First-principles data

- chlorinated m-HfO2(-111) with 2.3 singly coordinated and 6.9 bridging Cl per nm², recoil ejection of O from the surface, PKA: O with 4 O–Hf bonds to the surface, depth from topmost atom: 3.14 Å, E_PKA = 13.65 eV, direction: outward normal, cell: 1.31 nm², temperature: 0 K, one trajectory: r2SCAN molecular dynamics gain in potential energy (at 40.7 fs) 9.32 eV, gain in potential energy (at 49.42 fs) 10.02 eV, gain in potential energy (at 57.36 fs) 10.54 eV, gain in potential energy (at 67.59 fs) 10.73 eV, gain in potential energy (at 77.73 fs) 10.77 eV, gain in potential energy (at 87.86 fs) 10.87 eV
- rearranged form of amorphous InGaZnO4 with OH, then modified (added HCl: 3.4 per nm²), recoil ejection of ZnCl from the surface, kick along the outward normal to the group ZnCl as a whole, which has 2 Zn-O bonds to the surface and whose Zn lies 1.08 Å below the highest atom, 1.16 nm² cell at 0 K, one trajectory after a recoil of 5.227 eV: r2SCAN molecular dynamics (remark: may be off, as the trajectory didn't conserve energy well; a learned potential made the glass) gain in potential energy (at 227.8 fs) 3.27 eV